First-principles data

Compound & Symmetry & Theory & Result & expt. \\
\hline
CuV₃(PO₄)₆ & R3, No. 146 & r2SCAN & dE_g/dP 25.0 meV/GPa; calculated volumetric deformation potential of the energy gap -1.63 eV; calculated slope of the minimum direct gap vs. ln(V/V_0) -1.58 eV; logarithmic volume derivative of the magnetic moment 0.12; K 65.0 GPa & - \\
K₂AuAsS₄ & P2₁/m, No. 11 & r²SCAN+rVV10 & dE_g/dP -116 meV/GPa; calculated volumetric deformation potential of the energy gap 2.37 eV; calculated slope of the minimum direct gap vs. ln(V/V_0) 2.37 eV; K 20.4 GPa & - \\
delafossite LaCuO₂ & - & r2SCAN & dE_g/dP 2.9 meV/GPa; calculated volumetric deformation potential of the energy gap -0.31 eV; calculated slope of the minimum direct gap vs. ln(V/V_0) 0.32 eV; K 107 GPa & bulk modulus 154 GPa (delafossite, powder, 298 K, 3rd-order Birch-Murnaghan fit, high-pressure XRD) \\
Ba3Nb6Si4O26 & P-62m & r2SCAN & dE_g/dP 49.4 meV/GPa; calculated volumetric deformation potential of the energy gap -5.02 eV; calculated slope of the minimum direct gap vs. ln(V/V_0) -4.76 eV; K 102 GPa & - \\